Calculated properties

transition-state theory on HSE06-D3(BJ)//r2SCAN+rVV10 gives tricarbonyl(cycloheptatriene)molybdenum adsorbed on a full inhibitor layer of (dimethylamino)trimethylsilane (bound by SiMe3(NMe2) + H* → SiC3H9* + C2H7N; 2.8 per nm²), less one molecule per cell, on a-SiO2 slab with 4.1 surface OH per nm² (A = 1.45 nm², P = 10 Pa) (remark: not checked against measurements; one patch of a glass that a learned potential made; the slab has a lower form; with estimated vibrations) a log10 of the fractional coverage of physisorbed or chemisorbed intact molecules in equilibrium with the gas at 250 °C, not counting reactions of -6.9.
transition-state theory on optB88-vdW//r2SCAN+rVV10 predicts that HfCl4 adsorbed on a full inhibitor layer of benzotriazole (bound by benzotriazole + NH2* → C6H4N3* + NH3; 3.4 per nm²) on NH2/NH-terminated amorphous Si3N4 (4.3 NH2/nm², 4.3 NH/nm²) (A = 1.16 nm², P = 10 Pa) (remark: not checked against measurements; one patch of a glass that a learned potential made; the slab has a lower form; with estimated vibrations) has a log10 of the fractional coverage of physisorbed or chemisorbed intact molecules in equilibrium with the gas at 250 °C, not counting reactions of -6.1.